Simulation summary

DFT-r2SCAN predicts that tetragonal FeBaO2F (space group P4/mmm) has a formation energy of -2.64 eV per atom.

r2SCAN+U predicts that Li3FePtO5 (space group C2/m) has a formation energy of -1.67 eV per atom.

r2SCAN+rVV10 predicts that YAP (AlYO3) has a formation energy of -3.71 eV per atom. In the lab, AlYO3 (Pnma) shows a formation enthalpy of -3.7589 eV/atom (perovskite, 298 K).

DFT-r2SCAN predicts that orthorhombic Sn2InLa2 (space group Immm) has a formation energy of -0.77 eV per atom.

DFT-PBE predicts that monoclinic AlV2B6 (space group C2/m) has a formation energy of -0.48 eV per atom.

rev-vdW-DF2 predicts that rhombohedral Sn2LiAs2 (space group R-3m) has a formation energy of -0.23 eV per atom.

DFT-PBE gives monoclinic ZrNiLa2O6 (space group P2_1/c) a formation energy of -2.87 eV per atom.

DFT-r2SCAN gives monoclinic BiAsPoS2 (space group P2_1/c) a formation energy of -0.18 eV per atom.

r2SCAN+U gives trigonal Cr3O8 (space group P-3) a formation energy of -1.63 eV per atom.

HSEsol gives tetragonal CdMgS2 (space group I-42d) a formation energy of -1.16 eV per atom.

DFT-r2SCAN predicts that Ba3Hg2Cd6Zn4 (space group I4/mmm) has a formation energy of -0.30 eV per atom.

r2SCAN+rVV10 predicts that hexagonal Cs3Sb (space group P6_3/mmc) has a formation energy of -0.55 eV per atom.

r2SCAN+rVV10 predicts that monoclinic B2SeS2 (space group P2_1/m) has a formation energy of -0.34 eV per atom.

r2SCAN+rVV10 predicts that monoclinic Pb2TeSe (space group Pm) has a formation energy of -0.55 eV per atom.

DFT-HSE06 predicts that tetragonal AlZn2NaO4 (space group I-4) has a formation energy of -2.04 eV per atom.

DFT-r2SCAN predicts that bismoclite (BiOCl) has a formation energy of -1.42 eV per atom. In experiments on BiOCl (P4/nmm), the formation enthalpy is -365.3 kJ/mol, or -1.262 eV/atom (E0_1 type, 298 K).